First-principles data

tetragonal In12SnBi3 (P4/mmm, tetragonal), V(In) (q = 0) center (site 4 of 5), supercell size: 32 atoms | DFT-PBEsol | mean outward shift of the defect site's first shell of neighbours -0.071 Å | largest shift of a host atom 0.372 Å
monoclinic CdSn3Zn2O6 (Cm, monoclinic), Zn(Sn) (q = 0) center (site 3 of 3), supercell size: 24 atoms | rVV10 | mean outward shift of the defect site's first shell of neighbours 0.000 Å | largest shift of a host atom 0.098 Å
cubic LiMoOsAl (F-43m, cubic), Al(Li) (q = 0) center, supercell size: 32 atoms | DFT-r2SCAN | mean outward shift of the defect site's first shell of neighbours 0.045 Å | largest shift of a host atom 0.057 Å
triclinic InGa3Al2As6 (P1, triclinic), V(As) (q = 0) center (site 3 of 6), supercell size: 24 atoms | DFT-r2SCAN | mean outward shift of the defect site's first shell of neighbours -0.096 Å | largest shift of a host atom 0.503 Å
monoclinic Hf8CN7 (P2/m, monoclinic), V(Hf) (q = 0) center (site 4 of 4), supercell size: 32 atoms | DFT-r2SCAN | mean outward shift of the defect site's first shell of neighbours 0.102 Å | largest shift of a host atom 0.122 Å
tetragonal Ti2Ru3IrAl2 (P4/mmm, tetragonal), V(Ti) (q = 0) center, supercell size: 32 atoms | DFT-r2SCAN | mean outward shift of the defect site's first shell of neighbours -0.021 Å | largest shift of a host atom 0.091 Å
rhombohedral titanium ditelluride (TiTe2) (R-3m, rhombohedral), V(Te) (q = 0) center, supercell size: 36 atoms | r2SCAN+D3(BJ) | mean outward shift of the defect site's first shell of neighbours 0.344 Å | largest shift of a host atom 0.382 Å
trigonal WVS3Te (P3m1, trigonal), Vac(S) (q = 0) center (site 5 of 6), supercell size: 36 atoms | rVV10 | mean outward shift of the defect site's first shell of neighbours 0.325 Å | largest shift of a host atom 1.657 Å
rhombohedral Ni4Ga3Ge (R3, rhombohedral), V(Ge) (q = 0) center, supercell size: 32 atoms | DFT-r2SCAN | mean outward shift of the defect site's first shell of neighbours -0.028 Å | largest shift of a host atom 0.138 Å
Hf6NS (P-31c), neutral S vacancy, 32-atom cell | DFT-r2SCAN | mean outward shift of the defect site's first shell of neighbours -0.139 Å | largest shift of a host atom 0.184 Å
Sc2NiAl (Pmm2), neutral Sc vacancy (14-fold site), 32-atom cell | DFT-r2SCAN (remark: doubtful: the result may have an error that comes from the set-up or the analysis) | mean outward shift of the defect site's first shell of neighbours -0.062 Å
orthorhombic V2WSi6 (C222, orthorhombic), W(V) (q = 0) center, supercell size: 36 atoms | DFT-r2SCAN | mean outward shift of the defect site's first shell of neighbours 0.035 Å | largest shift of a host atom 0.046 Å
TaNb7N5 (Amm2), neutral Nb vacancy (site 3 of 4), 26-atom cell | DFT-r2SCAN | mean outward shift of the defect site's first shell of neighbours 0.012 Å | largest shift of a host atom 0.089 Å
cubic Ir7In (Fm-3m, cubic), Ir(In) (q = 0) center, supercell size: 32 atoms | DFT-r2SCAN | mean outward shift of the defect site's first shell of neighbours -0.052 Å | largest shift of a host atom 0.052 Å
tetragonal LaCoGe (P4/nmm, tetragonal), V(Ge) (q = 0) center, supercell size: 24 atoms | DFT-PBEsol | mean outward shift of the defect site's first shell of neighbours 0.059 Å | largest shift of a host atom 0.107 Å
rhombohedral Ba3Pt7Cu2 (R-3m, rhombohedral), V(Ba) (q = 0) center (20-fold site), supercell size: 36 atoms | DFT-r2SCAN | mean outward shift of the defect site's first shell of neighbours -0.063 Å | largest shift of a host atom 0.279 Å
Ga5AlP5Sb (Pmm2), neutral Ga vacancy (site 2 of 5), 24-atom cell | DFT-r2SCAN | mean outward shift of the defect site's first shell of neighbours -0.042 Å | largest shift of a host atom 0.136 Å
tetragonal RuNi6Cu (P4/mmm, tetragonal), V(Ru) (q = 0) center, supercell size: 32 atoms | DFT-PBEsol | mean outward shift of the defect site's first shell of neighbours -0.034 Å | largest shift of a host atom 0.034 Å
monoclinic GaAl4B3N8 (Cm, monoclinic), V(Al) (q = 0) center (site 4 of 4), supercell size: 32 atoms | DFT-HSE06 | mean outward shift of the defect site's first shell of neighbours 0.048 Å | largest shift of a host atom 0.116 Å
orthorhombic SrSnSeTe (Pmm2, orthorhombic), Sn(Te) (q = 0) center, supercell size: 32 atoms | DFT-r2SCAN | mean outward shift of the defect site's first shell of neighbours -0.006 Å | largest shift of a host atom 0.179 Å
monoclinic Sc3Ti2TaN6 (C2/m, monoclinic), V(Sc) (q = 0) center (site 2 of 2), supercell size: 36 atoms | DFT-r2SCAN | mean outward shift of the defect site's first shell of neighbours 0.085 Å | largest shift of a host atom 0.103 Å
tetragonal ordered In0.25Al0.75P0.5As0.5 (P-4m2, tetragonal), V(Al) (q = 0) center (next to 4 P), supercell size: 32 atoms | DFT-r2SCAN | mean outward shift of the defect site's first shell of neighbours 0.073 Å | largest shift of a host atom 0.096 Å
monoclinic TlZnCl3 (C2/m, monoclinic), V(Tl) (q = 0) center, supercell size: 30 atoms | DFT-PBEsol | mean outward shift of the defect site's first shell of neighbours 0.176 Å | largest shift of a host atom 0.469 Å
triclinic La3In3Ga (P-1, triclinic), V(Ga) (q = 0) center, supercell size: 28 atoms | DFT-r2SCAN | mean outward shift of the defect site's first shell of neighbours -0.029 Å | largest shift of a host atom 0.226 Å